Computed values

Formula  Space group  Case  Theory  Result  observed
hexagonal CaZnSn  P6$_3$/mmc, hexagonal  -  DFT-PBEsol  lattice constant a 4.557 Å; lattice constant c 7.905 Å; density 5.236 g/cm³; mean distance to the nearest neighbour 2.851 Å  -
monoclinic Hf$_2$Zr$_2$Se$_7$Te  Pm, monoclinic  -  r²SCAN+D3(BJ)  lattice constant a 6.563 Å; lattice constant b 3.793 Å; lattice constant c 12.60 Å; density 6.461 g/cm³; mean distance to the nearest neighbour 2.684 Å; β of the conventional cell 90.13 °  -
monoclinic Hf$_8$Ni$_4$As$_3$P  Cm, monoclinic  +0.75% biaxial strain parallel to (001)  DFT-r2SCAN  lattice constant a 10.54 Å; lattice constant b 7.317 Å; lattice constant c 7.552 Å; density 11.75 g/cm³; mean distance to the nearest neighbour 2.514 Å; shortest distance from Ni to its first shell of neighbours 2.319 Å  -
monoclinic In$_2$O$_3$ (diindium trioxide)  C2/m, monoclinic  external pressure of 5 GPa  DFT-r2SCAN  lattice constant a 13.54 Å; lattice constant b 3.283 Å; lattice constant c 8.248 Å; density 7.688 g/cm³; mean distance to the nearest neighbour 2.124 Å; shortest distance from O to its first shell of neighbours 2.065 Å  In2O3 (D5_3, Ia-3) at ambient pressure: density 7.179 g/cm³
SnPt2S3Se3  P3m1  -1.6% biaxial strain in the (0001) plane  HSE06+D3  lattice constant a 3.586 Å; lattice constant c 17.11 Å; density 7.338 g/cm³; mean distance to the nearest neighbour 2.480 Å; shortest distance from Sn to its first shell of neighbours 2.638 Å; longest distance from Sn to its first shell of neighbours 2.642 Å  -
trigonal Sn$_2$Pt$_3$S$_5$Se$_5$  P3m1, trigonal  external pressure of 8 GPa  r²SCAN+D3(BJ)  lattice constant a 3.649 Å; lattice constant c 24.39 Å; density 8.134 g/cm³; mean distance to the nearest neighbour 2.489 Å; shortest distance from S to its first shell of neighbours 2.401 Å; longest distance from S to its first shell of neighbours 2.557 Å  -
trigonal MgCu$_7$S$_5$Se$_3$  P3m1, trigonal  +1.5% biaxial strain parallel to (0001)  DFT-r2SCAN  lattice constant a 3.797 Å; lattice constant c 24.56 Å; density 4.692 g/cm³; mean distance to the nearest neighbour 2.281 Å; shortest distance from Se to its first shell of neighbours 2.359 Å; longest distance from Se to its first shell of neighbours 2.484 Å  -
rhombohedral ZnTiF$_6$ (zinc fluorotitanate)  R$\bar{3}$, rhombohedral  -  DFT-r2SCAN  lattice constant a 5.097 Å; lattice constant c 13.57 Å; density 3.708 g/cm³; mean distance to the nearest neighbour 1.895 Å  -
monoclinic Mg$_3$Al$_2$P$_4$  C2/c, monoclinic  external pressure of 3 GPa  DFT-HSE06  lattice constant a 11.93 Å; lattice constant b 8.535 Å; lattice constant c 6.667 Å; density 2.455 g/cm³; mean distance to the nearest neighbour 2.411 Å; shortest distance from Al to its first shell of neighbours 2.325 Å  -
4H-zinc monosulfide  -  +2% [0001] uniaxial strain  DFT-PBEsol  lattice constant a 3.768 Å; lattice constant c 12.64 Å; density 4.162 g/cm³; mean distance to the nearest neighbour 2.325 Å; shortest distance from Zn to its first shell of neighbours 2.325 Å; longest distance from Zn to its first shell of neighbours 2.344 Å  unstrained ZnS (4H, P63mc): a = 3.82, c = 12.48 Å; unstrained ZnS (phase not stated): density 4.06 g/cm³ (298 K)
CsCl-type RhIn  Pm$\bar{3}$m, cubic  +0.5% [111] uniaxial strain  DFT-r2SCAN  lattice constant a 3.212 Å; density 10.91 g/cm³; mean distance to the nearest neighbour 2.777 Å; shortest distance from Rh to its first shell of neighbours 2.777 Å; longest distance from Rh to its first shell of neighbours 2.793 Å; mean transverse strain -0.146 %  unstrained RhIn (CsCl type (B2), Pm-3m): a = 3.2 Å
cubic Hf$_4$Pt$_7$Ge$_6$  Im$\bar{3}$m, cubic  external pressure of 2.5 GPa  DFT-r2SCAN  lattice constant a 8.241 Å; density 14.92 g/cm³; mean distance to the nearest neighbour 2.650 Å; mean distance from the Hf site to its 12 nearest neighbours 2.934 Å  -